Calculated properties

crystal & space group & system & method & remark & formation energy [eV atom⁻¹] \\
\hline
Ir$_3$GaGe$_2$ & No. 191 & - & DFT (PBEsol) & - & -0.20 \\
VTe$_2$ & No. 187 & FM state & hybrid DFT (HSE06) & doubtful: it includes the strain energy of another functional's geometry & -0.47 \\
Ti$_6$RuTeSe & No. 189 & - & PET-OMat-S (machine-learned potential) & - & -0.52 \\
Ga2InPAs2 & P3m1 & - & r2SCAN+D4 & doubtful: it includes the strain energy of another functional's geometry & -0.40 \\